wurtzite Al0.67Sc0.33N with Si on 18.8% of the cation sites and compensating vacancies on 6.25% of the cation sites, stress-free, one quasi-random Al20Sc16Si9N48 cell | r2SCAN+rVV10 | V per cation: 22.47 Å3 | c/a axial ratio: 1.495 | mean wurtzite internal parameter u: 0.4048